Simulation summary

LaIn2SiGe in I4mm
functional: DFT (PBEsol)
density: 6.659 g/cm³
⟨d_NN⟩: 2.742 Å
cell length a: 4.332 Å
unit-cell edge length c: 12.47 Å
mean distance between the lanthanum site and the 8 closest atoms: 3.282 Å

Fe2CoNi in Pmma
functional: DFT (PBEsol)
remark: doubtful
electronic density of states near the Fermi level (within about 0.4 eV): 1.234 states/eV per atom
spin polarisation of the electronic states near the Fermi level: -15.63 %